DFT results

[PBEsol] cubic Nb2CrRu (Fm-3m, no. 225): D(E) averaged from about 0.2 eV below to about 0.2 eV above EF = 0.491 states/eV per atom, VRH shear modulus G = 94.09 GPa, aggregate Young's modulus Y (VRH) = 250.3 GPa, single-crystal elastic constant C11 = 445.4 GPa, single-crystal elastic constant C12 = 146.2 GPa, single-crystal elastic constant C44 = 68.35 GPa
[rVV10] MgRhPtAl (F-43m): D(E) averaged from about 0.2 eV below to about 0.2 eV above EF = 0.506 states/eV per atom, average electron speed at the Fermi level = 4.510 10⁵ m/s
[LDA (VWN)] trigonal Pd2In2Sn (P-3m1, no. 164): D(E) averaged from about 0.2 eV below to about 0.2 eV above EF = 0.287 states/eV per atom
[r2SCAN-L] orthorhombic NbW3CN3 (Pmm2, no. 25): D(E) averaged from about 0.2 eV below to about 0.2 eV above EF = 0.409 states/eV per atom
[mBEEF] trigonal CoPdCu2In (P3m1, no. 156), fixed CoPdAu2In cell: D(E) averaged from about 0.2 eV below to about 0.2 eV above EF = 0.510 states/eV per atom, DOS spin polarization near EF = -22.21 %, maximum local spin moment = 2.063 μ_B
[r2SCAN] tetragonal AuInSb (P4/nmm, no. 129): D(E) averaged from about 0.2 eV below to about 0.2 eV above EF = 0.325 states/eV per atom, free-carrier plasma energy averaged over all directions = 6.358 eV, intraband plasma energy for polarisation parallel to the c axis = 6.029 eV, direction-averaged resistivity scaling figure of merit (ρ0λ) = 14.18 10⁻¹⁶ Ω m², resistivity–mean free path product in the basal plane = 13.66 10⁻¹⁶ Ω m², c-axis resistivity–mean free path product = 15.35 10⁻¹⁶ Ω m²
[HISS+SOC] rhombohedral Hf2PS2 (R-3m, no. 166): D(E) averaged from about 0.2 eV below to about 0.2 eV above EF = 0.251 states/eV per atom
[r2SCAN] tetragonal SrNiZnAl2 (I4mm, no. 107), fixed SrPtZnAl2 cell: D(E) averaged from about 0.2 eV below to about 0.2 eV above EF = 0.592 states/eV per atom
[r2SCAN] monoclinic AuSnIn2 (Pm, no. 6): D(E) averaged from about 0.2 eV below to about 0.2 eV above EF = 0.371 states/eV per atom, average electron speed at the Fermi level = 9.319 10⁵ m/s, free-carrier plasma energy averaged over all directions = 6.824 eV, direction-averaged resistivity scaling figure of merit (ρ0λ) = 12.15 10⁻¹⁶ Ω m²
[rMS-RPBEl] tetragonal Sc3Ni2Zn (P4/mmm, no. 123): D(E) averaged from about 0.2 eV below to about 0.2 eV above EF = 0.687 states/eV per atom
[r2SCAN+D3(BJ)-ATM] C15 TaV2 (Fd-3m, no. 227), ε_biax = -1.6% in the (111) plane: D(E) averaged from about 0.2 eV below to about 0.2 eV above EF = 1.349 states/eV per atom, energy difference ΔE with respect to the unstrained lattice = 3.664 meV atom⁻¹, mean in-plane stress (negative in compression) = -3.581 GPa
[HSE06] LaYAgAl (P4mm), on the lattice of LaYAgZn: D(E) averaged from about 0.2 eV below to about 0.2 eV above EF = 0.609 states/eV per atom, average electron speed at the Fermi level = 3.556 10⁵ m/s
[WC] rhombohedral Hf2BTe (R-3m, no. 166): D(E) averaged from about 0.2 eV below to about 0.2 eV above EF = 0.423 states/eV per atom, average electron speed at the Fermi level = 5.145 10⁵ m/s
[r2SCAN] monoclinic NiAsS4 (C2/m, no. 12): D(E) averaged from about 0.2 eV below to about 0.2 eV above EF = 0.555 states/eV per atom
[HSE06] tetragonal CoNi2Ga (P4/mmm, no. 123), under uniaxial strain of -3% in the [001] direction: D(E) averaged from about 0.2 eV below to about 0.2 eV above EF = 0.228 states/eV per atom, DOS spin polarization near EF = 9.95 %, maximum local spin moment = 1.874 μ_B
[PBEsol] tetragonal NbRuCu2 (P4/mmm, no. 123): D(E) averaged from about 0.2 eV below to about 0.2 eV above EF = 0.734 states/eV per atom, average electron speed at the Fermi level = 3.373 10⁵ m/s, VRH shear modulus G = 62.95 GPa, aggregate Young's modulus Y (VRH) = 172.0 GPa, single-crystal elastic constant C11 = 288.9 GPa, single-crystal elastic constant C12 = 211.7 GPa
[HSE06] TiMo4 (R-3m), on the lattice of CrMo4: D(E) averaged from about 0.2 eV below to about 0.2 eV above EF = 0.385 states/eV per atom
[PBEsol] In4NSb3 (Amm2): D(E) averaged from about 0.2 eV below to about 0.2 eV above EF = 0.306 states/eV per atom
[MS-B86bl] tetragonal SrYSi4 (I-4m2, no. 119): D(E) averaged from about 0.2 eV below to about 0.2 eV above EF = 0.301 states/eV per atom
[WC] Cd3HgO4 (Pm-3m): D(E) averaged from about 0.2 eV below to about 0.2 eV above EF = 0.121 states/eV per atom
[HSE06] B19 VPt (Pmma), +1.6% uniaxial strain along [010]: D(E) averaged from about 0.2 eV below to about 0.2 eV above EF = 0.770 states/eV per atom, average electron speed at the Fermi level = 4.027 10⁵ m/s, energy difference ΔE with respect to the unstrained lattice = 5.177 meV atom⁻¹, uniaxial stress (+ tensile, − compressive) = 7.367 GPa
[LDA] hexagonal FeGe (P6/mmm): D(E) averaged from about 0.2 eV below to about 0.2 eV above EF = 0.900 states/eV per atom, DOS spin polarization near EF = -21.72 %, maximum local spin moment = 1.673 μ_B; vs experiment: ordered moment = 1.67 μB (hexagonal, for Fe, 4.2 K)
[LDA] gamma-TiCu (P4/nmm, no. 129), under +4.5% shear between [100] and [001]: D(E) averaged from about 0.2 eV below to about 0.2 eV above EF = 0.620 states/eV per atom, average electron speed at the Fermi level = 3.783 10⁵ m/s
[TM] orthorhombic CoB (Pnma, no. 62), ε_biax = +3% in the (010) plane: D(E) averaged from about 0.2 eV below to about 0.2 eV above EF = 0.367 states/eV per atom, energy difference ΔE with respect to the unstrained lattice = 20.56 meV atom⁻¹, mean in-plane stress (negative in compression) = 13.82 GPa